Calculated properties

AlI<sub>3</sub> adsorbed on the Rh-precovered (15.8 nm⁻²), Al/Rh-terminated (110) surface of RhAl (surface cell area 1.01 nm²) was studied in rev-vdW-DF2 (remark: the surface itself rearranges; a bond is so stretched that an adsorbate may be little more than its pieces; an adsorbed state may be short-lived; it may split as it lands; a ligand has nearly left the adsorbed molecule), where its d<sub>min</sub>(Al–Rh), adsorbate Al to surface Rh equals 2.40 Å, its d<sub>min</sub>(I–Rh), adsorbate I to surface Rh equals 2.61 Å and its max. Al-I bond length (adsorbate) equals 3.13 Å.